{"compound": "R-stacked bilayer of trigonal prismatic MoSe2 with the top-layer anions directly above the bottom-layer metal atoms", "system": "biaxial strain ε = +2%, site order: bottom to top, uppercase = anion", "method": "r2SCAN+rVV10", "remark": "not checked against measurements", "valence band maximum relative to the vacuum above (at Γ) [eV]": -5.283, "share of the valence band maximum on layer 1 from the bottom [%]": 46, "share of the valence band maximum on layer 2 from the bottom [%]": 54, "conduction band minimum relative to the vacuum above (at K) [eV]": -4.355, "share of the conduction band minimum on layer 1 from the bottom [%]": 100, "share of the conduction band minimum on layer 2 from the bottom [%]": 0.00}